compound  symmetry  system  functional  result
β-BeO  -  uniaxial strain ε = -0.5% along [001]  GGA-PBEsol  strain energy 0.277 meV per atom; applied uniaxial stress (σ > 0 for tension) -2.061 GPa
Cd₂ZnSeTe₂  I4̄m2  [001], [100] shear strain component = +2.4%  GGA-PBEsol  strain energy 1.277 meV per atom; shear component of the stress tensor 0.569 GPa
wurtzite ZnO  P63mc  -2.25% biaxial strain in the (10-10) plane  r²SCAN  strain energy 6.907 meV per atom; average of the two in-plane principal stresses (tension taken as positive) -4.103 GPa
K2MgGeSe4  I-42m  +3.6% biaxial strain in the (110) plane  GGA-PBEsol  strain energy 10.65 meV per atom; average of the two in-plane principal stresses (tension taken as positive) 1.718 GPa
Cd3HgSTe3  P3m1  -0.5% uniaxial strain along [11-20]  r2SCAN+D4+SOC  strain energy 0.099 meV per atom; applied uniaxial stress (σ > 0 for tension) -0.194 GPa
LiHg₂BSe₄  I4̄  +3% biaxial (001) strain at constant perpendicular cell length  PET-MAD-S 1.6 (machine-learned potential)  strain energy 13.76 meV per atom; average of the two in-plane principal stresses (tension taken as positive) 2.976 GPa
ordered Cd₀.₂₅Zn₀.₇₅S  Amm2  +1.6% biaxial (001) strain at constant perpendicular cell length  DFT-LDA  strain energy 4.692 meV per atom; average of the two in-plane principal stresses (tension taken as positive) 2.545 GPa
GaAl₂P₂Sb  I4̄m2  uniaxial strain ε = -1.2% along [001]  PET-MAD-S 1.6+D3(BJ) (machine-learned potential)  strain energy 0.800 meV per atom; applied uniaxial stress (σ > 0 for tension) -0.879 GPa
ScGaZnO₄  R3m  +1.5% biaxial strain parallel to (0001)  MS-PBEl  strain energy 3.923 meV per atom; average of the two in-plane principal stresses (tension taken as positive) 3.805 GPa
CdSnPAs  I2₁2₁2₁  +2% biaxial strain parallel to (100)  GGA-PBEsol  strain energy 4.580 meV per atom; average of the two in-plane principal stresses (tension taken as positive) 1.375 GPa
TeS  P1  -1% biaxial strain parallel to (001)  optPBE-vdW  strain energy 0.464 meV per atom; average of the two in-plane principal stresses (tension taken as positive) -0.210 GPa
half-Heusler TiPtGe  F-43m  +1.6% biaxial strain in the (001) plane, other dimensions held  PET-OMat-S (machine-learned potential)  strain energy 8.986 meV per atom; average of the two in-plane principal stresses (tension taken as positive) 4.690 GPa
CsK₂TlCl₄  P2/m  +0.8% biaxial strain parallel to (001)  GGA-PBEsol  strain energy 0.276 meV per atom; average of the two in-plane principal stresses (tension taken as positive) 0.166 GPa
PbSc₂RuO₆  R3  +2% biaxial strain parallel to (0001)  SevenNet-l3i5 (machine-learned potential)  strain energy 6.965 meV per atom; average of the two in-plane principal stresses (tension taken as positive) 4.301 GPa
Mg₃Sb₂  P3̄m1  uniaxial strain ε = +0.5% along [0001]  r²SCAN  strain energy 0.160 meV per atom; applied uniaxial stress (σ > 0 for tension) 0.399 GPa
cubic CaSiO3 perovskite  Pm-3m  +3% biaxial strain in the (110) plane  GGA-PBEsol  strain energy 25.62 meV per atom; average of the two in-plane principal stresses (tension taken as positive) 14.24 GPa